Within DFT-r2SCAN, Cu7Ag (C2/m) is found to have a permittivity at 633 nm (ε2) of 7.7.
Within DFT-r2SCAN, CaAgO2 (Cmme) is found to have a permittivity at 633 nm (ε1) of -0.74.